First-principles data

| Compound | Space group | Method | Result |
|---|---|---|---|
| hexagonal NaBeP | P6_3/mmc, hexagonal | HSE06 hybrid DFT | calculated band gap 2.16 eV |
| trigonal Zr3Os2Pt | P-3m1, trigonal | r2SCAN meta-GGA | formation energy per atom -0.67 eV/atom |